First-principles data

With PBEsol, we obtain for Zr3Ni4 [I4/mmm] a wavenumber of the lowest-lying optical phonon at the Brillouin zone centre (negative if imaginary) of 66.31 cm-1.

Calculations on Ca3Al3Si2TaO14 [P321] with SCAN yield a calculated bandgap of 5.24 eV.

With SevenNet-l3i5 (machine-learned potential), we obtain for BeZn4Se3Te2 [Imm2] a formation enthalpy of -0.60 eV per atom.

With HSE06, we obtain for Li3VTe4 [P-43m, #215] a calculated smallest direct gap of 2.077 eV and a directionally averaged hole effective mass (harmonic mean) of 1.058 mₑ.